formula	case	method	d(C–Zn) of the new bond in the product [angstrom]
δ-ZnCl₂ (100) slab	ligand transfer Cl* + Zn(C2H5)2 → C2H5* + ZnCl(C2H5), which hands C2H5 to a top Zn atom (originally bonded to 4 Cl), surface unit cell of 1.82 nm²	r2SCAN+rVV10	1.96